When simple cubic Sb (under 2 GPa) is calculated with LDA, the calculated band-gap energy is 0.0 eV. As measured, Sb (amorphous) at ambient pressure has a band gap of 0.1 eV. We ran PBEsol on MgCuO2 [P-6m2, No. 187] (remark: without LO-TO splitting) and found that its top zone-centre optical mode is 547 cm-1.